DFT results

## ordered Ga₀.₂₅Al₀.₇₅As₀.₅Sb₀.₅ [Cm]
MS2 results
remark: doubtful: it includes the strain energy of another functional's geometry
ΔEf: -0.3 eV per atom

## ordered Ga₀.₆₂₅Al₀.₃₇₅Se₀.₅S₀.₅ [P3m1], point defect P_S (site 1 of 4), 1 in 12
r²SCAN+D3(BJ) results
remark: doubtful
net spin magnetic moment per cell: 0.125 μB
maximum site-projected spin moment: 0.033 μB

## MoP [P3m1], point defect Ta_Mo, 1 in 18
HSE06 results
mean density of states in a window of roughly ±0.4 eV centred on EF: 0.331 states/eV per atom

## Sc4AgZn2Al [R-3m], neutral Zn vacancy, 32-atom cell
HSE06 results
mean density of states in a window of roughly ±0.4 eV centred on EF: 0.535 states/eV per atom